First-principles data

SevenNet-0 (machine-learned potential) predicts that tetragonal MnIr₂Ga (space group P4/mmm, No. 123) (remark: doubtful: it relaxed to a cell whose proportions differ from the given one's by over 8%) has a mean atomic volume of 14.0 A^3/atom.
vdW-DF-cx predicts that tetragonal B₂NP (space group I-42d, No. 122) (uniaxial [100] strain of -2%) has a mean atomic volume of 8.6 A^3/atom.
DFT (PBEsol) predicts that orthorhombic LuZnAl (space group Imma, No. 74) has a frequency of the lowest Γ-point optical mode (negative values denote imaginary frequencies) of 101.9 cm-1, an electron-phonon coupling strength λ of 0.389 and an electron mean free path (EMFP) at room temperature of 6.257 nm.
optPBE-vdW gives CuIr2Sn2 (space group C2/m) a mean atomic volume of 18.5 A^3/atom.